Computed values

| compound | symmetry | case | theory | remark | result |
|---|---|---|---|---|---|
| cubic gallium monoarsenide | - | ($\mathrm{H_{i}}$ + $\mathrm{As_{Ga}}$) complex, charge 0, spin 1/2, about C3v symmetry, nucleus: As with 1 H at 1.56 Å and 3 As at 2.52 Å, part of the defect, 2.52 Å from the atom with the most spin | HSE06 | this charge is never the stable one; the isotropic part lacks core polarization; in a test radical the isotropic part was over 25% off the all-electron value | principal ⁷⁵As hyperfine value (smallest in size) 2585 MHz; principal ⁷⁵As hyperfine value (middle in size) 2585 MHz; principal ⁷⁵As hyperfine value (largest in size) 2679 MHz |
| cleavage of the Si–Br bond in the SiH$_{2}$(SiH$_{3}$)–Br cluster model of halogen-etched silicon by HF$_{2}$⁻ in aqueous solution | - | explicit solvation by 3 further H2O, 1 mol dm⁻³ etchant, by an associative mechanism | ωB97M-V/SMD//B3LYP-D4 | this method missed its lab check; rough, as its top isn't a saddle | gas-phase electronic part of the Gibbs energy barrier at 25 °C -67.1 kJ/mol; continuum solvation part of the Gibbs energy barrier at 25 °C 44.1 kJ/mol; zero-point part of the Gibbs energy barrier at 25 °C 3.6 kJ/mol |
| amorphous 2:3:1 indium-gallium-zinc oxide | - | O atom (bonded to 2 In and 2 Ga; to 2 In and 1 Ga without the defect; 2.81 Å from the defect) at an O vacancy with one H 2.5 Å away (charge -1; as H on metal; the missing O was bonded to 2 Ga and 1 Zn; the metals nearest to the vacant site are Ga at 1.4 Å, Zn at 1.6 Å, Ga at 2.9 Å, Ga at 3.4 Å and Zn at 3.4 Å) | r2SCAN | such values missed their lab check; a learned potential made the glass; metals trap two of the electrons, and in HSE06 such forms are almost never as stable as charge +1 | quadrupole coupling C_Q of ¹⁷O -2.39 MHz; field-gradient asymmetry η 0.77 |
| amorphous 1:3:2 indium-gallium-zinc oxide | - | Zn atom (neighbours O at 1.94, 1.94, 1.99 and 2.15 Å; nearest metal Ga at 2.98 Å), quenched structure 8, no defects | LAK ΔSCF on r2SCAN geometries | not checked against measurements; a learned potential made the glass | core-level Zn 2p binding-energy shift (relative to its element's mean in the defect-free film) 0.08 eV |
| bare β-Ga2O3(010) | - | O atom (bonded to H and C; donating an H bond to O) of intact adsorbed acetic acid, coverage 0.73 per nm² | HSE06 ΔSCF on r2SCAN+rVV10 geometries | its lab check passed, but had no case like this; the surface is metastable, as it has a lower form; at best metastable, as a reacted form is lower; a bond of the surface opens | core-level O 1s binding energy (from the vacuum level of the adsorbate-free surface, calibrated to one measured line) 537.48 eV; core-level O 1s binding-energy shift (relative to the substrate's own line) 1.19 eV |
| a free-standing (100) film of 6 cation layers cut from antipolar orthorhombic (Pbca) HfO2 | - | indexed on a 10.0 × 5.2 × 5.0 Å cell, with 2 NH3 taken up on each face per 26 Å² cell | r2SCAN on r2SCAN+rVV10 geometries | not checked against measurements; the bare film is only metastable | energy change from the bare film (per NH3 taken up, negative if favorable) -1.285 eV |
| interstitial O near the interface of Al2SiO5 on GaN(0001) | - | 1.3 Å into the GaN from interface 2, the N face, (000-1), of GaN against Al2SiO5, bonded to 4 Ga at charge +2, bonded to 3 Ga at charge -2 | HSE06 | one site in one model | net spin moment (charge state -2) 0.00 μB; length of the O atom's shortest bond, to Ga (charge state -2) 1.852 Å; intrinsic atomic orbital (IAO) charge of the O atom (charge state -2) -0.76 e |
| amorphous indium zinc oxide with an atomic In:Zn ratio of 2:1 | - | O atom (neighbours In at 2.09 Å (which has 5 O), In at 2.15 Å (6 O), In at 2.18 Å (5 O), In at 2.31 Å (6 O); 2.48 Å from the defect) at an O vacancy (charge +2; the missing O was bonded to 4 In; nearest metals In at 2.1 Å, In at 2.3 Å, In at 2.5 Å, In at 2.6 Å and In at 3.3 Å), smeared by 1 eV, energy axis anchored to the peak position measured for ZnO | r2SCAN with half a core hole | such values missed their lab check; a learned potential made the glass | onset of the O K-edge absorption (where the cross-section reaches 0.25 Mb) 531.08 eV; centroid of the O K-edge absorption (over 528 to 548 eV) 538.22 eV; peak energy of the O K-edge absorption (1st of 3 peaks) 533.2 eV; peak energy of the O K-edge absorption (2nd of 3 peaks) 536.8 eV; peak energy of the O K-edge absorption (3rd of 3 peaks) 539.8 eV |
| amorphous 1:3:6 indium-gallium-zinc oxide | - | Ga atom (bonded to 4 O at 1.82 to 1.87 Å) (the higher in coupling of 2 such), quenched structure 8, no defects | r2SCAN with semicore states | such values missed their lab check; a learned potential made the glass | quadrupole coupling C_Q of ⁷¹Ga 13.0 MHz |
| amorphous 3:1:1 indium-gallium-zinc oxide | - | In atom (bonded to 6 O at 2.13 to 2.26 Å), quenched structure 6, no defects | LAK on r2SCAN geometries | such values missed their lab check, which had only other elements; a learned potential made the glass | quadrupole coupling C_Q of ¹¹⁵In 128 MHz |
| the Pd vacancy on Si-terminated MnP-type PdSi(011) | - | ideal cut, lowest-energy termination | PBEsol + transition-state theory with r2SCAN vibrations | the same calculation in r2SCAN missed its lab check on pure metals' adatoms; its lowest form is Si vacancy plus Si on Pd's site; a lower path may exist; this ideal face wouldn't be stable in equilibrium | log10 of the defect's own diffusion coefficient in cm²/s at 300 °C (across [100]) -11.5; log10 of the surface mass-transport diffusivity δD in cm³/s at 100 °C (across [100], stoichiometric crystal) -30.0; log10 of the surface mass-transport diffusivity δD in cm³/s at 300 °C (across [100], stoichiometric crystal) -22.8; log10 of the surface mass-transport diffusivity δD in cm³/s at 400 °C (across [100], stoichiometric crystal) -20.9 |
| bond-breaking step (CH$_{3}$)$_{3}$CNH$_{2}$* → CH$_{3}$C(CH$_{2}$)(CH$_{3}$)NH$_{2}$* + hydrogen adatom on molybdenum (110) with a preadsorbed N(CH$_{3}$)$_{2}$ density of 3.6 nm⁻² | - | lateral cell area: 1.12 nm² | optB88-vdW//rev-vdW-DF2 | the same calculation in rev-vdW-DF2 missed its lab check on clean surfaces' barriers; the layer rearranges into a higher form than its reference, and a lower one may exist | activation barrier from the adsorbed reactant 0.88 eV; energy of the transition state relative to the gas-phase reactant 0.54 eV; energy of the transition state less that on the clean surface, both relative to the gas 1.22 eV |
| aqueous [Cu(C2H8N2)3]²⁺ | - | octahedral, doublet, ligand bound by 6 amine N; ligand, in any protonation state: ethylenediamine | B3LYP-D4/C-PCM with 12 explicit outer waters | - | mean bond length from Cu to the ligand's amine N 2.204 Å; number of hydrogen bonds donated to the outer waters 5; number of hydrogen bonds accepted from the outer waters 0.00 |
| splitting of surface-bound SiH$_{4}$ into adsorbed SiH$_{3}$ and one hydrogen adatom on the silicon-terminated (10$\bar{1}$2) face of NbSi$_{2}$ precovered with 5.2 iodine atoms per square nanometer | - | lateral cell area: 1.53 nm² | optB88-vdW//rev-vdW-DF2 | not checked against measurements; the layer rearranges into a higher form than its reference, and a lower one may exist; an adsorbed state may be short-lived | reaction energy (each species adsorbed separately) -0.67 eV |
| ordered Mg$_{0.75}$Cd$_{0.25}$Te | P$\bar{4}$3m | $\mathrm{Sn_{Mg}}$, ordered alloy | r2SCAN+rVV10 with HSE06 band edges | spin-orbit coupling matters here, and is left out; the host's gap may be too narrow | transition level above valence band (+2/+1) 0.86 eV; transition level below conduction band (+2/+1) 1.89 eV; transition level above valence band (+1/0) 1.34 eV; transition level below conduction band (+1/0) 1.42 eV |
| gas-phase oxidative addition NbHCp2 + CH3OH → NbH2(CH3O)Cp2 | - | - | transition-state theory with Eckart tunneling on ωB97M-V//ωB97X-D3(BJ) | this method missed its lab check on rates; needs a change of spin, so may be far slower; may be far slower at low pressure | log10 of the rate constant in cm³ molecule⁻¹ s⁻¹ (100 °C, singlet path, high-pressure limit) -19.4; log10 of the rate constant in cm³ molecule⁻¹ s⁻¹ (200 °C, singlet path, high-pressure limit) -18.7; log10 of the rate constant in cm³ molecule⁻¹ s⁻¹ (300 °C, singlet path, high-pressure limit) -18.1; log10 of the rate constant in cm³ molecule⁻¹ s⁻¹ (400 °C, singlet path, high-pressure limit) -17.6 |
| 2H-tungsten(IV) sulfide | P6$_{3}$/mmc | ($\mathrm{C_{S}}$ + $\mathrm{C_{S}}$) complex, 2H polytype, at the measured lattice, charge -1, D3h symmetry, local vibrational mode: the highest of 5, shared by the defect's C and C, 2-fold degenerate | PBEsol | - | harmonic wavenumber 710 cm-1 |
| clean Cu(100) surface after addition of 1.0 Cl/nm² | - | recoil ejection of Cu from the surface, Cu given 5.337 eV along the outward surface normal, 8 Cu-Cu and 1 Cu-Cl bonds to the rest of the surface, Δz = 1.67 Å below the highest atom, 1.01 nm² cell, 0 K, single run | r2SCAN molecular dynamics | - | magnetic moment within the Cu's atomic spheres (at 14.33 fs) 0.00 μB; magnetic moment within the Cu's atomic spheres (at 26.5 fs) 0.00 μB; magnetic moment within the Cu's atomic spheres (at 42.7 fs) 0.00 μB; magnetic moment within the Cu's atomic spheres (at 60.83 fs) 0.00 μB; magnetic moment within the Cu's atomic spheres (at 82.05 fs) 0.00 μB; magnetic moment within the Cu's atomic spheres (at 107.79 fs) 0.18 μB |
| Os2Al3 | I4/mmm | free-standing 3.09 nm thick (101) film, 51 atomic layers, both faces Al-terminated and cut 0.59 Å above the next Al layer | PBEsol on rescaled r2SCAN geometries | functionals differ widely on its moments | density of states at the Fermi level 0.362 states/(eV atom) |
| amorphous gallium zinc oxide with an atomic Ga:Zn ratio of 1:1 | - | O atom (bonded to 4 Zn; 3.13 Å from the defect) at an O vacancy (charge +2; the missing O was bonded to 2 Ga and 2 Zn; nearest metals Ga at 1.9 Å, Zn at 2.2 Å, Zn at 2.3 Å, Ga at 3.3 Å and Zn at 3.6 Å) | HSE06 on r2SCAN geometries | such values missed their lab check; a learned potential made the glass; includes a lasting rearrangement of the glass | quadrupole coupling C_Q of ¹⁷O -1.51 MHz |
| amorphous indium zinc oxide with an atomic In:Zn ratio of 1:2 | - | O atom (bonded to 4 Zn; 3.76 Å from the defect) at an O vacancy holding two H (charge 0; as two H on metals; the missing O was bonded to 1 In and 3 Zn; nearest metals Zn at 1.8 Å, In at 1.8 Å, Zn at 2.2 Å, Zn at 2.7 Å and In at 3.2 Å) | r2SCAN | not checked against measurements; a learned potential made the glass; with the core hole its sign may differ | initial-state O 1s binding-energy shift (relative to its element's mean in the defect-free film) -0.16 eV; initial-state O 1s binding-energy shift (relative to the same atom without the defect) 0.10 eV |
| reaction Rh(MeCp)(chd)* → Rh(MeCp)* + chd* on Rh(211) precovered with 11.2 H per nm² | - | 1.78 nm² cell, chd: 1,3-cyclohexadiene | r2SCAN+rVV10//rev-vdW-DF2 | the same calculation in rev-vdW-DF2 missed its lab check on clean surfaces' barriers; an adsorbate's ring lies on the surface, and has nearly left its metal; DFT didn't follow the whole path; an earlier saddle may be higher; the slab's lower magnetic state isn't used | activation barrier from the adsorbed reactant 0.90 eV |
| H-passivated Si(100) (2×1), one H per dimer atom, after 6.8 per nm² of H-to-F exchange | - | one impact of a neutral 25 eV Ar atom, 0° incidence (along the normal), aimed 0.1 Å from the top Si atom, passing an F 1.5 Å above the top at 0.59 Å and an Si at the top at 0.10 Å, slab temperature 0 K | r2SCAN molecular dynamics | not checked against measurements; one trajectory, not a mean | kinetic energy of the reflected Ar 0.75 eV; share of its energy that the reflected Ar keeps 3.0 %; exit angle of the reflected Ar (from the normal) 6 degrees; scattering angle of the reflected Ar (from its incident direction) 174 degrees |
| electron-induced ion-pair dissociation of gaseous Cr(CO)$_{4}$(OH$_{2}$) into H$_{2}$O⁺ and Cr(CO)$_{4}$⁻ | - | - | r2SCAN-D4//ωB97X-D3(BJ) | not checked against measurements | thermochemical threshold energy at 0 K 11.44 eV |